First-principles data

* pristine anatase TiO2(101), ordered monolayer of the phosphonic acid C8H19O3P (R-PO(OH)2 → RPO3H* + H*, R = octyl, H* on a surface anion), 3.45 molecules per nm², 2 per cell: BEEF-vdW on rev-vdW-DF2 geometries (remark: this kind of calculation missed its lab check; such changes were mostly too negative) change in work function after coating, taken as the vacuum-level step with band bending neglected -1.31 eV
* pristine (0001) face of the α polymorph of Al2O3, ordered monolayer of the phosphonic acid C12H27O3P (R-PO(OH)2 → RPO3H* + H*, R = dodecyl, H* on a surface anion), 3.41 molecules per nm², 2 per cell: rev-vdW-DF2 (remark: this kind of calculation missed its lab check; such changes were mostly too negative; protons moved, so the layer isn't quite the equation's product; includes a rearrangement of the surface) change in work function after coating, taken as the vacuum-level step with band bending neglected -0.63 eV
* bare Cu(100) surface, ordered monolayer of the phosphonic acid C8H19O3P (R-PO(OH)2 → RPO3* + H2, R = octyl), 3.94 molecules per nm², 1 per cell: BEEF-vdW on rev-vdW-DF2 geometries (remark: this kind of calculation missed its lab check; such changes were mostly too negative) work function shift relative to the uncoated surface 0.15 eV
* bare Mo(110) surface, ordered monolayer of the thiol C6H6S (R-SH → RS* + ½ H2, R = phenyl), 4.77 molecules per nm², 2 per cell: r²SCAN+rVV10 on rev-vdW-DF2 geometries (remark: this kind of calculation missed its lab check; such changes were mostly too negative) work function shift relative to the uncoated surface -1.80 eV
* pristine m-ZrO2(-111), ordered monolayer of the alcohol C18H38O (R-OH → RO* + H*, R = octadecyl, H* on a surface anion), 4.51 molecules per nm², 2 per cell: r²SCAN+rVV10 on rev-vdW-DF2 geometries (remark: this kind of calculation missed its lab check; such changes were mostly too negative; protons moved, so the layer isn't quite the equation's product) change in work function after coating, taken as the vacuum-level step with band bending neglected -1.22 eV
* clean TiN(100), ordered monolayer of the sulfonic acid C12H26O3S (R-SO3H → RSO3* + ½ H2, R = dodecyl), 4.48 molecules per nm², 2 per cell: BEEF-vdW on rev-vdW-DF2 geometries (remark: this kind of calculation missed its lab check; such changes were mostly too negative) work function shift relative to the uncoated surface 0.88 eV
* pristine m-HfO2(-111), ordered monolayer of the phosphonic acid C11H25O3P (R-PO(OH)2 → RPO3H* + H*, R = undecyl, H* on a surface anion), 4.58 molecules per nm², 2 per cell: rev-vdW-DF2 (remark: this kind of calculation missed its lab check; such changes were mostly too negative; a proton has passed between the heads, so the equation gives their average form) change in work function after coating, taken as the vacuum-level step with band bending neglected -1.33 eV
* pristine m-WO3(001), ordered monolayer of the carboxylic acid C7H6O2 (R-COOH → RCOO* + H*, R = phenyl, H* on a surface anion), 1.84 molecules per nm², 1 per cell: r²SCAN+rVV10 on rev-vdW-DF2 geometries (remark: this kind of calculation missed its lab check; such changes were mostly too negative; protons moved, so the layer isn't quite the equation's product) change in work function after coating, taken as the vacuum-level step with band bending neglected -1.80 eV